Calculated properties

r2SCAN+rVV10 run on AgPb4O4Cl (P4/n) finished: nearest-neighbour bond length d(Pb–O) = 2.22 Å, nearest-neighbour bond length d(Ag–O) = 2.46 Å, nearest-neighbour bond length d(Ag–Cl) = 2.54 Å
r2SCAN meta-GGA run on luzonite-type InGa3N4, neutral N vacancy (V(N)), at the N-rich extreme finished: unrelaxed formation energy E_f = 2.62 eV
HSE06 hybrid DFT run on alpha-GaN, Zn–Ga defect pair (Zn(Ga)–Ga(i)) (remark: Zn_Ga–Ga_i(+2) has rearranged away from the named sites; shallow levels aren't counted) finished: maximum stable charge = 2 e
r2SCAN meta-GGA run on Ca2NiRuO6(001) slab (C2/m), O-terminated, with Ca beneath, from the bulk band edges finished: ionization energy = 4.69 eV
r2SCAN meta-GGA run on CrP (Pnma) finished: magnetic moment = 0.00 μB per atom
r2SCAN meta-GGA run on PrGaO3(001) slab (Pnma), terminated by 2 O, with O beneath (remark: 4f levels left out) finished: filled surface-state position with respect to the VB maximum = 0.26 eV, unoccupied surface-state depth (Ec − Ess) = 1.12 eV, isotropic surface stress f (tensile positive) = 2.7 N/m
r2SCAN+U run on SrCaCoF7 (Pnma), (100) surface, ending in F over CaF4 finished: filled surface-state position with respect to the VB maximum = 0.29 eV, unoccupied surface-state depth (Ec − Ess) = 0.73 eV, isotropic surface stress f (tensile positive) = 0.0 N/m
r2SCAN with HSE06 band edges run on Ba(NO3)Cl (Pnma), interstitial O (O(i)) (remark: further charges may be stable) finished: unpaired-spin count for q = +2 = 0.00, unpaired-spin count for q = +1 = 1, unpaired-spin count for q = 0 = 0.00, unpaired-spin count for q = -2 = 0.00
r2SCAN with HSE06 band edges run on β-TaON, Ta vacancy (V(Ta)) finished: transition level ε(3+/1+) measured from the VBM = 1.39 eV, transition level ε(3+/1+) measured down from the CBM = 1.73 eV, transition level ε(1+/4−) measured from the VBM = 1.96 eV, transition level ε(1+/4−) measured down from the CBM = 1.16 eV, transition level ε(4−/5−) measured from the VBM = 2.02 eV, transition level ε(4−/5−) measured down from the CBM = 1.10 eV
HSE06 hybrid DFT run on Sr2Ni(PO4)2 (P21/c), (010) surface, ending in Sr over O, from the bulk band edges finished: electron affinity χ = 0.97 eV
r2SCAN+U run on LiMn2O4 (C2/m), (110) surface, ending in half a plane of Mn over Li, from the bulk band edges finished: electron affinity χ = 3.11 eV
r2SCAN meta-GGA run on BaAgSF(102) slab (P4/nmm), AgF-terminated, with BaS beneath finished: Δz of surface F (positive away from the slab center) = 0.02 Å, Δz of surface Ag (positive away from the slab center) = -0.42 Å
r2SCAN with HSE06 band edges run on Sr6TiO8 (Fm-3m), Co-on-Ti substitution (Co(Ti)) (remark: further charges may be stable) finished: unpaired-spin count for q = +2 = 3, unpaired-spin count for q = +1 = 2, unpaired-spin count for q = 0 = 1, unpaired-spin count for q = -1 = 4, unpaired-spin count for q = -2 = 3, unpaired-spin count for q = -3 = 2
r2SCAN with HSE06 band edges run on strontianite (SrCO3), Li-on-Sr substitution (Li(Sr)) (remark: further charges may be stable) finished: zero-phonon line for electron capture in charge state 0 = 4.59 eV, dFC (electron capture, initial charge state 0) = 1.21 eV, PL peak position for radiative electron capture by the 0 charge state = 3.38 eV, PL FWHM (300 K, electron capture, initial charge 0) = 0.76 eV
r2SCAN with HSE06 band edges run on RbAg3S2 (C2/m), Ba-on-Rb substitution (Ba(Rb)) finished: transition level ε(1+/0) measured from the VBM = 1.12 eV, transition level ε(1+/0) measured down from the CBM = 0.02 eV
r2SCAN+rVV10 run on UO2(SeO3) (P21/m), (001) surface, ending in Se over 2 O, from the bulk band edges finished: ionization energy = 7.28 eV